Computed values

Within r²SCAN+rVV10, Pd$_{2}$SrGe$_{2}$ (I4/mmm) is found to have a volume of 19.6 Å³/atom.